{"formula": "hexagonal gallium nitride", "case": "Cd(Ga)-V(Ga) pair, net magnetization 2 μB (q = -2), 1 μB (q = -3)", "xc": "DD-r2SCAN", "remark": "the pair isn't bound at some charges; such barriers missed their lab check, and real ones can be far lower", "classical electron trapping barrier from configuration-coordinate potential energy curves, defect charge -2 before capture [eV]": 0.14, "Marcus barrier for electron capture in charge state -2 [eV]": 0.17, "Marcus-theory energy barrier to hole capture, initial charge -3 [eV]": 1.28}
{"formula": "SiO2(101) (α-cristobalite, 4.9 single silanols/nm²)", "case": "reaction Ga-O-H* + SiMe3(NMe2) → Ga-O-SiMe3* + HNMe2 (next cycle's ligand exchange; following O-H* + GaMe3 → O-GaMe2* + CH4 and then O-GaMe2* + H2O → O-GaMe(OH)* + CH4 and then O-GaMe(OH)* + H2O → O-Ga(OH)2* + CH4; the grafted Ga is bonded to one O and one OH of the surface), computational cell spanning 1.63 nm^2", "xc": "HSE06-D3(BJ)//r2SCAN+rVV10 with a ωB97M-V cluster correction", "remark": "not checked against measurements; includes a rearrangement of the surface; the starting surface has a lower form", "reactant adsorption energy (negative if bound) [eV]": -1.47}
{"formula": "monoclinic indium gallium zinc oxide", "sg": "P2/m", "case": "substitutional Tc on the Ga site, Ga and Zn ordered in rows, charge +1, spin 3/2, about Cs symmetry, nucleus: Tc with 5 O at 1.89 to 2.09 Å, part of the defect and with the most spin", "xc": "r2SCAN on HSE06 geometries", "remark": "transition-metal guests' couplings missed their lab check; the orbital term is left out, and may be large", "isotropic hyperfine coupling constant a_iso of ⁹⁹Tc [MHz]": -320, "⁹⁹Tc dipolar hyperfine constant b (A∥ = a + 2b) [MHz]": -13.2}
{"formula": "C diffusion along the Σ11 (332)[1-10] symmetric tilt grain boundary in bcc Mo", "xc": "r2SCAN", "remark": "this method missed its lab check", "ΔE_seg (reference: most stable solute site in bulk Mo, negative = segregation favored) [eV]": -2.14}
{"formula": "non-crystalline In-Zn oxide of metal composition In:Zn = 1:2", "case": "O atom (neighbours Zn at 2.04 Å (which has 4 O), In at 2.11 Å (5 O), In at 2.19 Å (5 O), In at 2.33 Å (6 O)), undefected host, quenched structure no. 2, broadening width 1 eV, energies corrected to reproduce the experimental peak in ZnO", "xc": "r2SCAN with half a core hole", "remark": "such values missed their lab check; a learned potential made the glass", "O K-edge XANES onset energy at σ = 0.25 Mb [eV]": 531.38, "centroid energy of the O K-edge absorption spectrum between 528 and 548 eV [eV]": 538.26, "position of the 1st of 2 absorption peaks at the O K edge [eV]": 533.7, "energy of the 2nd of 2 peaks in the O K-edge XANES [eV]": 537.7}
{"formula": "OsAl", "sg": "Pm-3m", "case": "free-standing 0.57 nm diameter [111] nanowire, 10 atoms per repeat, as Al5Os5", "xc": "PBEsol on rescaled r2SCAN geometries", "remark": "not checked against measurements; partly reconstructed from the ideal cut", "energy per atom relative to the bulk crystal at 0 K [eV atom⁻¹]": 1.671, "energy relative to bulk, normalised to the nominal surface area (T = 0 K) [J/m²]": 2.86}
{"formula": "ZrSiO4 in non-crystalline form", "case": "reaction Si-O + H2 → Si-H + H-O of one molecule with one Si-O bond, with the unreacted molecule near a typical 1.64 Å bond between the Si to be attacked (4 O neighbors) and the leaving O (2 Si neighbors, bond angle 120°)", "xc": "r2SCAN+rVV10", "remark": "a learned potential made the glass", "partial charge of the attacked silicon from Bader analysis [e]": 3.25, "Bader charge on the leaving O atom [e]": -1.62, "q_Bader(attacking H of the molecule) [e]": 0.04, "Bader effective charge of the H atom that undergoes transfer [e]": -0.04}
{"formula": "decomposition of surface-bound C2H2 to 2 surface-bound CH fragments on cobalt/silicon-terminated CoSi2(110)", "xc": "harmonic transition-state theory on rev-vdW-DF2", "remark": "this method missed its lab check on barriers", "decadic logarithm of the forward rate coefficient in s⁻¹ at 200 °C": -5.3, "decadic logarithm of the forward rate coefficient in s⁻¹ at 300 °C": -2.0, "decadic logarithm of the forward rate coefficient in s⁻¹ at 400 °C": 0.3, "common logarithm of the rate constant of the back reaction in s⁻¹ per site, at 300 °C and unit coverages": -0.2, "log10 of the reactive sticking coefficient at 300 °C": 0.0}
{"formula": "non-crystalline In-Zn oxide of metal composition In:Zn = 5:1", "case": "O atom (bonded to 3 In and 1 Zn; 2.66 Å from the defect) at an O vacancy (charge +2; the missing O was bonded to 3 In; nearest metals In at 2.2 Å, In at 2.4 Å, In at 2.7 Å, Zn at 2.9 Å and In at 3.4 Å)", "xc": "r2SCAN", "remark": "such values missed their lab check; a learned potential made the glass", "¹⁷O quadrupole coupling C_Q (eQV_zz/h) [MHz]": -0.79, "quadrupolar asymmetry parameter ηQ": 0.29}
{"formula": "a-InGaZnO (In:Ga:Zn = 10:1:1)", "case": "O atom (bonded to 2 In and 1 Ga; 3.23 Å from the defect) at an O vacancy holding two H (charge 0; as two H on metals; the missing O was bonded to 2 Ga and 1 Zn; nearest metals Ga at 1.6 Å, Ga at 2.1 Å, Zn at 2.1 Å, Ga at 3.2 Å and In at 3.5 Å)", "xc": "r2SCAN", "remark": "such values missed their lab check; a learned potential made the glass; includes a lasting rearrangement of the glass", "¹⁷O quadrupole coupling C_Q (eQV_zz/h) [MHz]": 4.98, "quadrupolar asymmetry parameter ηQ": 0.47}
{"formula": "Al3Ni2", "sg": "P-3m1, #164", "case": "vacancy-mediated molybdenum diffusion, replacing nickel, with a nickel-site vacancy as its partner", "xc": "r2SCAN", "remark": "this method missed its lab check; an upper bound", "activation energy of diffusion at a fixed vacancy concentration [eV]": 1.60}
{"formula": "titanium monosilicide", "sg": "Pnma, #62", "case": "manganese diffusing interstitially, cell edges ordered b < c < a", "xc": "PBEsol on r2SCAN geometries", "Mn magnetic moment at the saddle point [Bohr magnetons]": 0}
{"formula": "β-Si3N4(0001) terminated with 6.0 NH2 and 6.0 NH groups per nm²", "case": "reaction N-MoF5* + N2H4 → N-MoF4(NHNH2)* + HF (co-reactant's ligand exchange; following N-H* + MoF6 → N-MoF5* + HF; the grafted Mo is bonded to one N of the surface; one surface proton has also moved), 1.50 nm² simulation cell", "xc": "ωB97M-V//r2SCAN+rVV10", "remark": "r2SCAN+rVV10 missed its lab check on barriers; a higher saddle may lie on the way; its electronic state is in doubt; the saddle covers only a later part of the step; the saddle covers only part of the step", "reverse activation barrier measured from the adsorbed final state [eV]": 0.55}
{"formula": "Aurivillius-phase SrBi2Ta2O9", "sg": "Cmc21", "case": "Hf on Sr's site", "xc": "DD-RSH-CAM", "nearest-neighbour Hf–O distance, charge state +2 [Å]": 2.12, "Hf dopant offset from the lattice site at q = +2 [Å]": 0.32}
{"formula": "monoclinic HfO2", "sg": "P21/c", "case": "Nb on Hf's site next to Sc on Hf's site, charge +1, spin 1/2, about C1 symmetry, nucleus: O with 2 Hf at 2.15 to 2.23 Å and 1 Sc at 2.19 Å, with the most spin", "xc": "r2SCAN on HSE06 geometries", "remark": "in a test radical the isotropic part was over 25% off the all-electron value", "¹⁷O isotropic hyperfine coupling constant [MHz]": -80.7, "anisotropic ¹⁷O hyperfine coupling constant b (A∥ = a + 2b) [MHz]": -103}
{"formula": "C6H6–MoSi2(110) adsorption system (tetragonal substrate, molybdenum/silicon surface termination)", "xc": "r2SCAN+rVV10//rev-vdW-DF2", "remark": "the same calculation in rev-vdW-DF2 missed its lab check", "adsorbate binding energy (negative = attractive) [eV]": -0.81, "formation energy w.r.t. CH4(g) + H2(g) [eV]": 6.45}
{"formula": "non-crystalline Ga-Zn oxide of metal composition Ga:Zn = 2:1", "case": "O atom (bonded to 2 Ga and 1 Zn; 3.89 Å from the defect) at interstitial H (charge -1; as H on metal; nearest metals Ga at 1.6 Å, Zn at 1.8 Å, Ga at 2.9 Å, Ga at 3.2 Å and Zn at 3.2 Å)", "xc": "r2SCAN", "remark": "not checked against measurements; a learned potential made the glass; usually not the lowest form at this charge; without the cell's charged background, about 0.2 eV higher per unit of positive charge; with the core hole its sign may differ", "initial-state chemical shift of the O 1s binding energy from its mean in the defect-free film [eV]": -0.31, "initial-state O 1s core-level binding energy shift relative to the same atom in the defect-free structure [eV]": -0.28}
{"formula": "polar orthorhombic (Pca21) Hf0.5Zr0.5O2 with Sc on 6.25% of the cation sites and Cl on 3.12% of the anion sites", "case": "stress-free, one quasi-random Hf15Zr15Sc2O62Cl2 cell, single domain, axis 1 the long one and 3 along the polarization as counted from fluorite", "xc": "r2SCAN", "remark": "not checked against measurements", "stiffness coefficient C44 [GPa]": 84, "stiffness coefficient C55 [GPa]": 81, "stiffness coefficient C66 [GPa]": 118}
{"formula": "an O vacancy in amorphous In-Mg oxide (In:Mg = 5:1)", "xc": "HSE06 (relaxed in HSE06)", "remark": "a learned potential made the glass; not checked against measurements", "standard deviation among sites of the lowest single-hop migration barrier of the vacancy, charge state +2 [eV]": 0.29}
{"formula": "Si(100)-(2×1), with one OH and one H on each dimer, and every OH on the same side of the row", "case": "reaction O-H* + O-GaMe2* → (O)2GaMe* + CH4 (later ligand exchange; following O-H* + GaMe3 → O-GaMe2* + CH4; the grafted Ga is bonded to one O and one OH of the surface), 1.18 nm² cell", "xc": "transition-state theory on HSE06-D3(BJ)//r2SCAN+rVV10 with a CCSD(T) cluster correction", "remark": "r2SCAN+rVV10 missed its lab check on barriers", "log10 of the first-order rate constant for barrier crossing in 1/s at 100 °C": -3.3, "log10 of the first-order rate constant for barrier crossing in 1/s at 200 °C": 0.0, "log10 of the first-order rate constant for barrier crossing in 1/s at 300 °C": 2.2, "log10 of the first-order rate constant for barrier crossing in 1/s at 400 °C": 3.7}
{"formula": "the reaction Al(dmap)* → Al* + dmap* on Al/Cu-terminated θ-CuAl2(101)", "case": "dmap: 1-dimethylamino-2-propoxide", "xc": "rev-vdW-DF2", "remark": "this method missed its lab check; the saddle has no imaginary mode on a rigid slab", "intrinsic activation energy of the surface step, from the adsorbed reactant [eV]": 1.07}
{"formula": "an O vacancy with added H near the interface of amorphous Hf0.5Zr0.5O2 on amorphous SiO2", "case": "1.2 Å into the amorphous Hf0.5Zr0.5O2 from interface 1", "xc": "HISS", "remark": "one site in one model; the passivant doesn't stay bonded at the defect; includes a wider rearrangement of the stack; the same calculation in HSE06 missed its lab check", "defect level (+3/+1) above EV of a-Hf0.5Zr0.5O2 [eV]": 3.65}
{"formula": "niobium", "sg": "Im-3m, #229", "case": "chromium diffusing interstitially", "xc": "PBEsol on r2SCAN geometries", "remark": "the same calculation in r2SCAN missed its lab check", "highest saddle-point energy relative to the substitutional solute [eV]": 2.70}
{"formula": "bare bixbyite In2O3(111)", "case": "surface In atom (bonded to 5 O, and to F of the adsorbate; 1.2 Å below the adsorbate-free surface's top heavy atom; one of 4 alike) beside reacted ClF3 (split into ClF2 (on In and O) and F (on In)), coverage 0.56 per nm²", "xc": "PBEsol ΔSCF on r2SCAN+rVV10 geometries", "remark": "its lab check passed, but had no case like this; its calibration, in a metal, may not carry over; other products may be lower", "binding energy Eb of the indium 3d5/2 level with respect to the vacuum level of the surface without adsorbates (calibrated to one measured line) [eV]": 449.41}
{"formula": "amorphous In-Ga-Zn oxide (In:Ga:Zn = 2:1:3)", "case": "O atom (bonded to 1 In, 2 Ga and 1 Zn; to 2 Ga and 1 Zn without the defect; 3.96 Å from the defect) at an O vacancy holding two H (charge +2; as one H on metal and a hydroxyl; the missing O was bonded to 3 In and 1 Zn; nearest metals In at 2.0 Å, Zn at 2.3 Å, In at 2.4 Å, In at 2.8 Å and Zn at 2.8 Å)", "xc": "LAK on r2SCAN geometries", "remark": "such values missed their lab check; a learned potential made the glass", "¹⁷O quadrupole coupling C_Q (eQV_zz/h) [MHz]": 2.61}
{"formula": "elementary step SiHCl3* → SiHCl2* + Cl* on the Si-terminated ZrSi2(021) surface, axes c < a < b", "xc": "optB88-vdW//rev-vdW-DF2", "remark": "the same calculation in rev-vdW-DF2 missed its lab check; the saddle is mainly another motion than the bond's breaking", "intrinsic activation energy of the surface step, from the adsorbed reactant [eV]": 0.35, "apparent activation barrier, referenced to the gas-phase reactant [eV]": -0.12}
{"formula": "Si dangling orbital (•Si≡Ge2O) in the near-interface region of HfO2/SiO2 on (001)-oriented Si0.75Ge0.25 strained to the Si lattice", "case": "0.4 Å into the Si0.75Ge0.25 from interface 4, the lower (001) face of Si0.75Ge0.25 against SiO2, total charge 0, reaction: Si-H + H2S → Si-SH + H2", "xc": "HSE06", "remark": "one path at one site in one model; more than one step, with one saddle converged; not checked against measurements", "forward barrier height [eV]": 1.62}
{"formula": "PtAl2", "sg": "Fm-3m", "case": "fluorite-type structure, in compression along [110], other stresses relaxed", "xc": "r2SCAN", "remark": "not checked against measurements; approximate; only a few wavevectors were tested", "ideal strength (true stress, limited by phonon instability) [GPa]": 3.72, "engineering compression strain at which the crystal first becomes unstable [%]": 5.3}
{"formula": "germanium", "sg": "Fd-3m, #227", "case": "periodically ordered alloy containing 1 Ti_Ge per 16 Ge lattice sites, F-43m Ge15Ti cell, zero net charge, (111)[11-2] shear deformation with all other strains free to relax", "xc": "r2SCAN", "remark": "not checked against measurements; earlier instabilities weren't tested", "theoretical strength in shear τth (first local maximum of the Cauchy stress) [GPa]": 4.84, "γ_eng at τ_peak [%]": 24.5, "Δτ_ideal/τ_ideal(pure host) [%]": -21.7}
{"formula": "HfZrO4", "sg": "Pc", "case": "N on O's site next to Y on Zr's site, polar orthorhombic phase, Hf and Zr in alternate (001) planes, charge +2, on the O site with 2 Hf at 2.04 to 2.13 Å and 1 Zr at 2.17 Å, atom: Hf with 6 O at 2.08 to 2.22 Å and 1 N at 2.27 Å, 2.2 Å from the defect", "xc": "PBEsol ΔSCF on r2SCAN geometries", "remark": "such values missed their lab check, which had only other elements; the frozen core may make Hf's shifts 10 to 20% too large", "binding-energy shift of the Hf 4f photoemission peak from its position in the defect-free material [eV]": 0.17}
{"formula": "niobium trialuminide", "sg": "I4/mmm, #139", "case": "Ni(Al) defect, most stable of the symmetry-inequivalent sites", "xc": "r2SCAN", "remark": "not checked against measurements", "heat of solution of nickel (references: bulk Ni and bulk Al) [eV]": 0.61}
{"formula": "tetragonal strontium titanate", "sg": "I4/mcm, #140", "case": "Re(Ti) defect, charge 0, spin 3/2, about C4h symmetry, nucleus: O with 2 Ti at 1.93 to 1.98 Å and 3 Sr at 2.75 to 2.76 Å, 4.38 Å from the atom with the most spin, mean of 24 alike", "xc": "PBEsol on HSE06 geometries", "remark": "some of the distortion may be the host's own", "¹⁷O isotropic hyperfine coupling constant [MHz]": 0.07, "anisotropic ¹⁷O hyperfine coupling constant b (A∥ = a + 2b) [MHz]": -0.21, "nuclear quadrupole coupling constant of ¹⁷O [MHz]": -0.52, "Voronoi atomic spin population ρ [electrons]": 0.004}